monoclinic ZrO2 (P21/c), Cl on O's site next to Sr on Zr's site, charge -2, spin 1/2, on the O site with 3 Zr at a mean 2.09 Å, about C1 symmetry, nucleus: Zr with 7 O at 2.05 to 2.27 Å, 5.57 Å from the atom with the most spin by PBEsol on HSE06 geometries (remark: hardly checked against measurements for such a metal; much of the isotropic part may be the PAW potential's error; the isotropic part is numerically unsure by about 3 MHz; the orbital term is left out, and may be large; the isotropic part lacks core polarization) → isotropic component of the ⁹¹Zr hyperfine tensor -7.04 MHz